Crystal & Space group & Functional & Remark & Largest lasting magnetic moment of any d shell in the paramagnetic regime [μB] & Largest instantaneous d-shell magnetic moment [μB] \\
\hline
Na$_{2}$CoSe$_{2}$ & Ibam, no. 72 & PBEsol+DMFT & not the ground state & 1.832 & 2.060 \\